- CuGaBr4 (I-4, no. 82): hybrid DFT (HSE06) V/N 33.0 Å^3/atom